Computed values

[r2SCAN+rVV10] (001)-oriented monoclinic ZrO₂ after surface hydroxylation (7.5 × 10¹⁴ OH/cm² in bridging sites), surface Zr atom (bonded to 6 O, and to Cl of the adsorbate; 1.1 Å below the adsorbate-free surface's top heavy atom) beside the adsorbed product of the step O-H* + AlCl3 → O-AlCl2* + HCl, at a coverage of 0.93/nm² (remark: the product may have lower forms): shortest Zr–O bond length = 1.99 angstrom, max. Zr-O bond distance = 2.33 angstrom, Zr–Cl bond length to the adsorbate = 2.73 angstrom